According to HSE06-D3//r²SCAN+rVV10, SiF4 adsorbed on α-quartz SiO2(0001) with 9.7 geminal silanols per nm² (coverage 0.70 per nm², intact) (remark: the same calculation in r2SCAN+rVV10 missed its lab check) has a binding energy to the surface (negative if bound) of -0.27 eV.

At the ωB97M-V//r²SCAN+rVV10 level, BF3 adsorption on Si(100)-2×1 with a single F on each atom of every dimer (adsorbed as the whole molecule, 0.85 per square nanometre) (remark: not checked against measurements) shows a binding energy to the surface (negative if bound) of -0.43 eV.